With GGA-PBE, we obtain for V2CSi in R-3m a volume of 12 Å³ per atom.
Calculations on hafnium(IV) silicate in I-4m2, no. 119 (ε_biax = -1.5% in the (001) plane) with GW (G0W0 from PBE) yield a theoretical smallest direct gap of 6.156 eV.
With PBEsol+U, we obtain for CdHgZnTe3 in Imm2, no. 44 (ε_biax = -3% in the (001) plane) a theoretical smallest direct gap of 0.189 eV.
Calculations on TiWNbC2 in R3m, no. 160 with r²SCAN yield a density of states within about 0.2 eV of the Fermi level of 0.343 states/eV per atom.